Calculated properties

formula  space group  system  observed  functional  remark  result
IrO2  P42/mnm  (100) surface, 4.5 Å film  -  PBEsol  -  surface energy γ 2.12 J/m²
bcc Ta  -  -  -  RPBE  -  electronic density of states near the Fermi level (within about 0.4 eV) 1.333 states/eV per atom
GeSb2SeTe3  R3m, No. 160  -  -  HSE06  -  calculated Eg 0.52 eV
Sc2Si3N4O3  P-421m, No. 113  -  -  PBEsol  -  conduction-band effective mass 1.02 mₑ
BaSrZnAs2  P3m1  (11-20) surface, 6.6 Å film  -  LDA  -  calculated Eg 0.97 eV
WBaO4  I41/amd, No. 141  (1 1 0) surface, 5.7 Å film  -  PBEsol  -  surface energy γ 0.38 J/m²
rock-salt TiN  -  neutral N vacancy defect (Vac_N), 32-atom cell, Ti-rich  -  PBE  doubtful: it includes the strain energy of another functional's geometry  ΔEf -0.93 eV
BiSb3Te6  Pm, No. 6  -  Bi0.5Sb1.5Te3 (alloy, R-3m): shear modulus 21.1 GPa (initial sample before powdering, 4 mass% excess Te, ultrasonic), Young's modulus 40.1 GPa (polycrystal, mechanically alloyed, spark plasma sintered, nanoindentation), Poisson's ratio 0.28 (polycrystal, hot pressed)  PET-OMat-S+D3(BJ) (machine-learned potential)  -  GH 15.99 GPa; E_Hill 40.74 GPa; Hill-averaged Poisson ratio 0.274
Ti2Zr2HfN5  R-3m, No. 166  C substituting for N (C_N) (next to 6 Ti), 20% C  -  PBE  -  electronic density of states near the Fermi level (within about 0.4 eV) 0.325 states/eV per atom
FeRuPb2O6  Fm-3m, No. 225  -  -  PBE  not the ground state  enthalpy of formation -1.05 eV per atom
NaBiS2  R-3m  (11-20) surface, 16.1 Å film  -  r²SCAN  doubtful: it includes the strain energy of another functional's geometry  surface energy γ 0.49 J/m²
Pb5SSe2Te2  R3m, No. 160  (11-20) surface, 4.4 Å film  -  vdW-DF-C09  -  EA 3.37 eV
Sb4Se3Te3  C2/m  -  -  PET-OMat-S (machine-learned potential)  -  enthalpy of formation -0.20 eV per atom
Ga2BSbAs2  P3m1  (11-20) surface, 9.7 Å film  -  r²SCAN  -  surface energy γ 0.74 J/m²
Ti2HgSn  Pmmm  -  -  PET-OMat-S (machine-learned potential)  -  mean atomic volume 19.1 Å³ per atom
Hg2MgLi4Ge  R3m, No. 160  neutral Li antisite on the Hg site (Li_Hg) (14-fold site), 32-atom cell  -  r2SCAN+D3(BJ)  -  electronic density of states near the Fermi level (within about 0.4 eV) 0.239 states/eV per atom
Cd6MgHg5S6Te6  P31m  -  -  r2SCAN+D4  doubtful: it includes the strain energy of another functional's geometry  excess enthalpy over a mechanical mixture of P3m1 CdHgSTe and P3m1 CdMgSTe 17.24 meV atom⁻¹
WMo2  Fmmm  (100) surface, 7.8 Å film  -  PBEsol  -  surface energy γ 3.86 J/m²
fcc Au  -  (1 1 1) surface, 7.0 Å film  -  rSCAN  doubtful  electronic density of states near the Fermi level (within about 0.2 eV) 0.279 states/eV per atom
ScInN2  R-3m  Zr substituting for In, 1 in 8  -  PBE  -  calculated largest gap near EF 1.110 eV; calculated gap between the highest occupied and lowest unoccupied levels 0.000 eV
OsSe2  Pnnm  (010) surface, 11.9 Å film  -  PBEsol  -  IP 4.93 eV
phenacite-type Ge3N4  -  -  -  HSE06@PBE  -  calculated largest gap near EF 3.309 eV; calculated gap between the highest occupied and lowest unoccupied levels 3.309 eV
AlLaO3  I4/mcm, No. 140  -  AlLaO3 (perovskite): band gap 5.6 eV (d-state bandgap)  HSE06@PBE  -  calculated largest gap near EF 5.268 eV; calculated gap between the highest occupied and lowest unoccupied levels 5.268 eV
Si3C2Ge  C2221, No. 20  (1 1 0) surface, 9.1 Å film  -  HSE06@PBE  -  calculated lowest direct bandgap 1.313 eV
2H-SnS2  P-3m1, No. 164  free-standing 2D crystal, 2 layers  SnS2 (P-3m1): electron affinity 4.16 eV (single crystal, 300 K, slight surface contamination, possible band bending, XPS and IPES)  PBE+D3(BJ)  -  EA 5.20 eV
SnO  -  As substituting for O in a sheet, 12.5% As  -  r²SCAN  -  work function 4.73 eV
ZnCd3Se2Te2  Cm, No. 8  (0 1 0) surface, 4.4 Å film  -  PET-OMat-S (machine-learned potential)  -  surface energy γ 0.16 J/m²
rutile-type MoO2  -  (0 0 1) surface, 6.7 Å film  -  LDA (VWN)  -  calculated Eg 0.00 eV
BiSbTa2Se8  -  free-standing 2D crystal  -  PET-MAD-S 1.6 (machine-learned potential)  doubtful: the cell and its end members may not have kept one structure  mixing enthalpy ΔH_mix with respect to SbTaSe4 and BiTaSe4 in the same 2D structure 0.620 meV atom⁻¹
WTaS2Se2  P3m1, No. 156  -  -  LDA  -  electronic density of states near the Fermi level (within about 0.4 eV) 0.352 states/eV per atom
Al3Ga2InSb6  C2, No. 5  (1 0 0) surface, 6.7 Å film  -  LDA  -  EA 4.73 eV
Cu3Co4  P3m1, No. 156  Ni substituting for Co (Ni_Co) (site 8 of 8), 4.17% Ni  -  r²SCAN  -  electronic density of states near the Fermi level (within about 0.4 eV) 0.584 states/eV per atom; spin polarization near the Fermi level -52.43 %; net spin magnetic moment per cell 40.84 μB; maximum spin magnetic moment on a single atom 1.906 μB